{"compound": "SrMg(111) contact on Ca2GeO4(010)", "method": "r2SCAN+rVV10 with HSE06 band edges", "remark": "this method failed a lab check: a barrier's change between two metals on one substrate", "electron injection barrier [eV]": 0.30, "hole injection barrier [eV]": 5.15}
{"compound": "PdCoO2(0001) contact on GaPO4(0001)", "method": "r2SCAN+rVV10 with HSE06 band edges", "remark": "this method failed a lab check: a barrier's change between two metals on one substrate", "electron injection barrier [eV]": 2.24, "hole injection barrier [eV]": 4.48}
{"compound": "VPt contact on InAs(001)", "method": "r2SCAN with HSE06 band edges", "remark": "this method failed its lab check", "electron injection barrier [eV]": -0.23, "hole injection barrier [eV]": 0.48}
{"compound": "Ga_Si substitutional defect at the C54 TiSi2(111)/Si(001) interface", "system": "1.12×10¹⁴ per cm²", "method": "r2SCAN", "remark": "an idealized interface; this method failed its lab check", "n-type Schottky barrier height [eV]": 0.35, "p-type Schottky barrier height [eV]": 0.43}
{"compound": "monolayer MoS2/Mo(111)", "method": "r2SCAN+rVV10 with HSE06 band edges", "remark": "this method failed a lab check: a barrier's change between two contacts, against spectra", "electron injection barrier [eV]": 0.762, "hole injection barrier [eV]": 1.316}
{"compound": "TiGa3 contact on Ge(001)", "method": "r2SCAN with HSE06 band edges", "remark": "this method failed its lab check", "electron injection barrier [eV]": 0.50, "hole injection barrier [eV]": 0.16}
{"compound": "CuAu3(110) contact on YNiBi(110)", "method": "r2SCAN+rVV10 with HSE06 band edges", "remark": "this method failed a lab check: a barrier's change between two metals on one substrate", "electron injection barrier [eV]": 0.21, "hole injection barrier [eV]": 0.01}
{"compound": "type-B NiSi2 contact on Si(111), NiSi2(111)∥Si(111), with C dopant atoms on interfacial Si sites", "system": "1.95×10¹⁴ per cm²", "method": "HSE06", "remark": "another sort of site lies lower; a lone dopant may differ; an idealized interface; the same calculation in r2SCAN failed its lab check", "n-type Schottky barrier height [eV]": 0.87, "p-type Schottky barrier height [eV]": 0.28}
{"compound": "NbH2 contact on ZnO(0001)", "method": "r2SCAN with HSE06 band edges", "remark": "this method failed its lab check", "electron injection barrier [eV]": -0.51, "hole injection barrier [eV]": 3.01}
{"compound": "TmTl(111) contact on La2Si2O7(001)", "method": "r2SCAN+rVV10 with HSE06 band edges", "remark": "this method failed a lab check: a barrier's change between two metals on one substrate; 4f levels left out", "electron injection barrier [eV]": 1.12, "hole injection barrier [eV]": 5.83}
{"compound": "Cu2SnTe3(010) contact on Ca2Ge(011)", "method": "r2SCAN+rVV10 with HSE06 band edges", "remark": "this method failed a lab check: a barrier's change between two metals on one substrate", "electron injection barrier [eV]": 0.69, "hole injection barrier [eV]": 0.00}
{"compound": "Pm-3m HoRh(111) on P63/mmc WS2(0001)", "method": "r2SCAN+rVV10 with HSE06 band edges", "remark": "this method failed a lab check: a barrier's change between two metals on one substrate; 4f levels left out", "electron injection barrier [eV]": 0.49, "hole injection barrier [eV]": 1.02}
{"compound": "PdHg(101) contact on cubic HfO2(111)", "method": "r2SCAN+rVV10 with HSE06 band edges", "remark": "this method failed a lab check: a barrier's change between two metals on one substrate", "electron injection barrier [eV]": 1.71, "hole injection barrier [eV]": 3.72}
{"compound": "Zn on BAs(110)", "method": "r2SCAN with HSE06 band edges", "remark": "this method failed a lab check: a barrier's change between two contacts on one III–V crystal; this method failed a lab check: a barrier's change between two nitrides or other such compounds on Si or Ge", "electron injection barrier [eV]": 1.57, "hole injection barrier [eV]": 0.19}
{"compound": "Pnma HfSi(001) on P6322 SrTa4O11(11-22)", "method": "r2SCAN+rVV10 with HSE06 band edges", "remark": "this method failed a lab check: a barrier's change between two metals on one substrate", "electron injection barrier [eV]": 0.55, "hole injection barrier [eV]": 4.36}
{"compound": "TiZn3 contact on GaAs(001)", "method": "r2SCAN with HSE06 band edges", "remark": "this method failed its lab check", "electron injection barrier [eV]": 0.40, "hole injection barrier [eV]": 0.83}